First-principles data

crystal  symmetry  case  experiment  functional  result
SnAl2BaO6  P21/c  at 2.5 GPa  -  r²SCAN  V/N 13.0 Å³/atom
Pt2ZrSe6  C2/m  +1.2% biaxial strain in the (001) plane  -  HSE06+D3  calculated smallest direct gap 1.203 eV; hole conductivity effective mass (directional harmonic mean) 0.467 m₀
Cd4SSe3  Pmm2  -  -  r2SCAN+rVV10  formation energy -0.75 eV atom⁻¹
Hf3ZrSb2As2  P-3m1  +3% biaxial strain in the (10-10) plane  -  r²SCAN  calculated band gap Eg 0.00 eV
Zr3AlS  Cmcm  -  -  LDA  density of states N(E) averaged over approximately EF ± 0.2 eV 0.795 states/eV per atom
Pb2Mg2S2TeSe  Pm  -  -  SOGGA11-X  lowest photon energy hν with α ≥ 10 μm⁻¹ 4.075 eV; optical reflectivity at a wavelength of 589 nm 17.17 %; index of refraction at 589 nm 2.415; imaginary refractive index (589 nm) 0.000; index of refraction at 193 nm 2.373; imaginary refractive index (193 nm) 1.608
PbS  I4/mmm  -  PbS (Fm-3m): formation enthalpy = -100.4 kJ/mol (298 K)  LDA  formation energy -0.73 eV atom⁻¹
Mo2WNbSi2Ge6  Imm2  -  -  MACE-MPA-0 (machine-learned potential)  V/N 15.2 Å³/atom